{"compound": "cubic yttrium oxide", "system": "F_O-F_O pair, charge -1, spin 1/2, about C1 symmetry, nucleus: Y with 6 O at 2.25 to 2.37 Å, 3.67 Å from the atom with the most spin", "method": "DFT-HSE06", "remark": "hardly checked against measurements for such a metal; the orbital term is left out, and may be large; the isotropic part lacks core polarization", "A_iso(⁸⁹Y) [MHz]": -19.3, "⁸⁹Y uniaxial hyperfine constant (A∥ − a_iso)/2 [MHz]": -2.89}